Relaxed structures from a DFT study of Ti on Si's site next to interstitial F in SiC (P63mc); 4H polytype, on the quasi-cubic site of Si

They can include metastable forms, forms that only their symmetry keeps from distorting, and reference structures, such as a clean host or a free molecule. Many lattices were held, and may come from another functional. Learned potentials proposed many of the starting structures, and made any amorphous part.

A supercell with the defect (80 C, 1 F, 79 Si and 1 Ti atoms, net moment 1 μB), relaxed in HSE06:
161
Lattice="-6.1558 10.6622 0 7.6948 -2.6655 -10.0772 -12.3116 -5.3311 0" pbc="T T T"
Si -1.538 -2.653 -10.072
Si -3.085 -0.008 -10.073
Si 0.001 0.003 -10.075
Si -1.544 2.649 -10.075
Si -4.603 2.665 -10.073
F -10.5 2.81 -9.158
C -3.09 -5.35 -8.185
C -6.146 -5.342 -8.183
C -7.695 -2.665 -8.187
C -4.624 -2.673 -8.192
C -1.543 -2.665 -8.183
C 1.534 -2.668 -8.189
C 4.623 -2.666 -8.206
C -9.237 0.014 -8.181
C -6.164 0.001 -8.188
C -3.083 -0.003 -8.184
C -0.001 0 -8.187
C 3.081 -0.004 -8.188
C -7.714 2.664 -8.18
C -4.618 2.666 -8.184
C -1.542 2.662 -8.186
C 1.538 2.67 -8.185
C -6.162 5.326 -8.185
C -3.08 5.331 -8.198
C 0.003 5.338 -8.204
C -10.766 2.668 -7.76
Si -6.163 -3.556 -7.556
Si -3.084 -3.562 -7.567
Si -0.005 -3.56 -7.562
Si -7.699 -0.893 -7.555
Si -4.627 -0.894 -7.566
Si -1.54 -0.888 -7.557
Si 1.535 -0.889 -7.562
Si 4.622 -0.894 -7.563
Si -6.159 1.78 -7.558
Si -3.084 1.775 -7.56
Si -0.001 1.775 -7.56
Si 3.078 1.777 -7.564
Si -4.62 4.442 -7.559
Si -1.541 4.443 -7.573
Si 1.538 4.451 -7.561
Si -3.08 7.107 -7.574
Si -7.702 4.438 -7.547
Si -0.059 7.074 -7.492
Si -4.621 -6.147 -7.422
Si -9.17 1.736 -7.417
C -7.681 -6.228 -5.672
C -9.236 -3.555 -5.673
C -6.165 -3.558 -5.658
C -3.09 -3.56 -5.674
C -10.773 -0.871 -5.67
C -7.702 -0.892 -5.657
C -4.633 -0.897 -5.676
C -1.541 -0.886 -5.662
C 1.537 -0.891 -5.664
C -6.156 1.778 -5.657
C -3.083 1.777 -5.67
C -0.003 1.776 -5.663
C -4.617 4.443 -5.662
C -1.538 4.452 -5.682
C -6.159 7.104 -5.671
C -3.069 7.106 -5.682
C -12.32 1.772 -5.616
C -9.205 1.763 -5.563
C -7.699 4.44 -5.646
C -10.774 4.472 -5.568
Si -1.552 -2.673 -5.068
Si -3.097 -0.007 -5.07
Si 3.092 -0.008 -5.068
Si -1.543 2.68 -5.07
Si 1.539 2.683 -5.068
Si -4.607 7.986 -5.069
Si -6.167 -5.32 -5.003
Si -7.702 -2.668 -5.035
Si -4.625 -2.669 -5.043
Si -12.314 -0.005 -5.024
Si -9.23 -0.015 -5.001
Si -6.163 -0.002 -5.04
Si 0.003 0.001 -5.026
Si -13.856 2.668 -5.024
Si -10.768 2.668 -4.99
Si -7.675 2.671 -4.997
Si -4.615 2.667 -5.038
Si -9.223 5.343 -5.003
Si -6.154 5.332 -5.035
Si -3.075 5.334 -5.047
C -9.192 -5.349 -3.202
C -4.625 -2.671 -3.152
C -10.769 -2.62 -3.201
C -6.171 -0.003 -3.151
C -3.123 -0.016 -3.197
C -1.551 2.698 -3.198
C -3.074 5.333 -3.157
C -7.73 7.967 -3.195
C -4.593 7.971 -3.198
C -7.702 -2.67 -3.143
C -12.315 -0.003 -3.142
C -9.235 -0.002 -3.125
C 0.019 0.006 -3.118
C -13.853 2.665 -3.142
C -10.776 2.661 -3.118
C -7.686 2.672 -3.12
C -4.618 2.666 -3.146
C -12.313 5.332 -3.126
C -9.231 5.326 -3.127
C -6.153 5.332 -3.143
Si -10.654 -4.373 -2.608
Si -1.66 0.945 -2.6
Si -6.167 8.752 -2.596
Si -7.688 -4.445 -2.504
Si -12.312 -1.782 -2.531
Si -9.232 -1.77 -2.503
Si -6.163 -1.78 -2.518
Si -3.084 -1.781 -2.535
Si -13.852 0.888 -2.516
Si -10.776 0.882 -2.502
Si -7.699 0.891 -2.506
Si -4.64 0.887 -2.521
Si -15.392 3.556 -2.531
Si -12.316 3.555 -2.502
Si -9.233 3.551 -2.499
Si -6.149 3.559 -2.503
Si -3.08 3.566 -2.52
Si -10.771 6.218 -2.509
Si -7.698 6.206 -2.508
Si -4.606 6.213 -2.518
Ti -0.034 -0.012 -0.919
C -10.537 -4.309 -0.806
C -6.153 8.651 -0.751
C -1.739 1.004 -0.746
C -12.309 -1.784 -0.634
C -6.159 -1.778 -0.623
C -9.219 -1.743 -0.608
C -13.849 0.89 -0.622
C -10.779 0.885 -0.612
C -7.701 0.898 -0.615
C -4.656 0.883 -0.625
C -9.24 3.542 -0.61
C -15.393 3.56 -0.633
C -12.312 3.553 -0.612
C -6.153 3.558 -0.613
C -3.083 3.576 -0.62
C -13.814 6.214 -0.61
C -10.762 6.216 -0.617
C -7.712 6.189 -0.616
C -4.598 6.204 -0.618
C -9.234 8.883 -0.641
Si -10.751 -2.667 -0.026
Si -7.697 -2.669 0
Si -15.387 0.001 0
Si -12.316 -0.007 -0.005
Si -6.176 -0.002 -0.002
Si -3.106 0.004 -0.029
Si -13.857 2.668 -0.003
Si -4.616 2.663 -0.004
Si -1.548 2.677 -0.012
Si -15.378 5.349 -0.023
Si -6.152 5.333 0
Si -10.775 7.995 -0.01
Si -7.7 7.971 -0.028
Si -4.612 7.984 -0.011
